Calculated properties

O(2×2)/Ru(0001) surface with hcp-site O at 1/4 ML coverage, Ru atom (bonded to 10 C) of intact adsorbed Ru(EtCp)2, coverage 0.99 per nm² by PBEsol ΔSCF on r2SCAN+rVV10 geometries (remark: its lab check passed, but had no case like this; less sure for a transition metal in a compound) -> E<sub>B</sub>(Ru 3d5/2) (E<sub>F</sub> = 0, calibrated to one experimental line) 280.00 eV, Ru 3d5/2 binding energy shift relative to the substrate peak 0.01 eV
bare (110) face of RuAl, surface Ru atom (bonded to 6 Al and 4 Ru, and to Cl of the adsorbate; 0.1 Å above the adsorbate-free surface's top heavy atom; one of 5 alike) beside reacted TiCl4 (split into Cl3Ti (on Al and Ru) and Cl (on Al and Ru)), coverage 1.00 per nm² by PBEsol ΔSCF on r2SCAN+rVV10 geometries (remark: its lab check passed, but had no case like this; its calibration, in a metal, may not carry over; other products may be lower) -> E<sub>B</sub>(Ru 3d5/2) (E<sub>F</sub> = 0, calibrated to one experimental line) 278.67 eV